- ZrTaC2 (P4/mmm): LDA (remark: doubtful: it includes the strain energy of another functional's geometry) energy of mixing from ZrC and TaC in the Fm-3m structure -8.003 meV/atom